Simulation summary

| Crystal | System | Functional | Remark | Ionization energy at the positive polar face [eV] | Ionization energy of the negative polar surface [eV] | Electron affinity E_vac − EC on the side with positive bound polarization charge [eV] | Electron affinity (negative polarization face) [eV] | Calculated bandgap (counting any surface states) [eV] |
|---|---|---|---|---|---|---|---|---|
| a free-standing (001) film of 6 cation layers cut from polar orthorhombic (Pca21) ZrO2 | polar axis c, with 2 × (F⁻ added on the positive face and O replaced by F on the negative face) per 27 Å² cell, faces named by its polarization as cut | one-shot HSE06 on r2SCAN+rVV10 orbitals and geometries | not checked against measurements; the film left that phase as it relaxed, and what it became depends on the search; the k-mesh can miss a band edge | 8.39 | 8.39 | 3.04 | 3.04 | 5.34 |